First-principles data

chalcopyrite MgSnAs2 [I-42d, tetragonal] was studied in strained cells' levels (r²SCAN, without spin-orbit coupling), where its hole deformation potential Ξh equals 1.7 eV.
Within strained cells' levels (r²SCAN, without spin-orbit coupling), monoclinic Mg2SbN3 [C2/m, monoclinic] (temperature: 600, bands: hse06, carriers: holes, doping: 19) is found to have a hole deformation potential Ξh of 3.2 eV.
Within strained cells' levels (r²SCAN, without spin-orbit coupling), rhombohedral CdInSbTe [R3m, rhombohedral] is found to have a hole deformation potential Ξh of 2.3 eV.
Within strained cells' levels (r²SCAN, without spin-orbit coupling), rhombohedral perovskite BiAlO3 is found to have a hole deformation potential Ξh of 1.4 eV.
tetragonal CuZn2AlTe4 [I-42m, tetragonal] was studied in strained cells' levels (r²SCAN, without spin-orbit coupling), where its hole deformation potential Ξh equals 1.5 eV.
Within strained cells' levels (r²SCAN, without spin-orbit coupling), rhombohedral RbK2Ag3P2 [R-3m, rhombohedral] is found to have a hole deformation potential Ξh of 1.7 eV.
Within strained cells' levels (r²SCAN, without spin-orbit coupling), tetragonal MgCdZn2Te4 [I-4, tetragonal] (temperature: 900, bands: hse06, carriers: holes, doping: 19) is found to have a hole deformation potential Ξh of 1.2 eV.
cubic Na3TeF [Pm-3m, cubic] was studied in strained cells' levels (r²SCAN, without spin-orbit coupling), where its hole deformation potential Ξh equals 2.7 eV.
Within strained cells' levels (r²SCAN, without spin-orbit coupling), CdI2-type SiS2 [P-3m1, trigonal] is found to have a hole deformation potential Ξh of 4.1 eV.
Within strained cells' levels (r²SCAN, without spin-orbit coupling), rhombohedral TiNb3O6 [R-3, rhombohedral] is found to have a hole deformation potential Ξh of 1.7 eV.
monoclinic Cu2Ga2SeS3 [C2, monoclinic] (temperature: 900, bands: hse06, carriers: holes, doping: 19) was studied in strained cells' levels (r²SCAN, without spin-orbit coupling), where its hole deformation potential Ξh equals 1.7 eV.
Within strained cells' levels (r²SCAN, without spin-orbit coupling), orthorhombic Tl2Cu2SnS4 [Ibam, orthorhombic] is found to have a hole deformation potential Ξh of 0.9 eV.
Within strained cells' levels (r²SCAN, without spin-orbit coupling), In2Se3 [Cc] is found to have a hole deformation potential Ξh of 2.1 eV.
orthorhombic Ba3TaAs3O [Pnma, orthorhombic] was studied in strained cells' levels (r²SCAN, without spin-orbit coupling), where its hole deformation potential Ξh equals 2.2 eV.
Within strained cells' levels (r²SCAN, without spin-orbit coupling), rhombohedral Ca2AsBr [R-3m, rhombohedral] is found to have a hole deformation potential Ξh of 2.1 eV.
CsK2Ag3As2 [R-3m] was studied in strained cells' levels (r²SCAN, without spin-orbit coupling), where its hole deformation potential Ξh equals 1.5 eV.